First-principles data

crystal; symmetry; case; functional; remark; result
AlIrCoTi; P4222; -; DFT (PBEsol); -; "electronic density of states near the Fermi level (within about 0.4 eV) 0.571 states/eV per atom; spin polarization P close to the Fermi level 20.58 %; largest local spin magnetic moment μ_spin 0.914 μ_B"
AlFeSi2; Cmcm; -; PET-OMat-S (machine-learned potential); -; "shear modulus (VRH average) 82.36 GPa; Young's modulus E in the Hill approximation 208.8 GPa; polycrystalline Poisson's ratio ν (Hill average) 0.267; speed of sound (longitudinal, polycrystalline) 7.660 km/s; transverse sound velocity vt of the polycrystalline aggregate 4.316 km/s; ΘD (elastic) 607.2 K"
Sc2MgSe2Te2; C2; -; PET-MAD-S 1.6 (machine-learned potential); without LO-TO splitting; top zone-centre optical mode 281 cm⁻¹
Ni3P-type Ta3Ge; -; biaxial ε∥ = +3%, (001) plane; PET-OMAD-S (machine-learned potential); -; "strain energy 29.88 meV/atom; average of the two in-plane principal stresses (tension taken as positive) 9.067 GPa"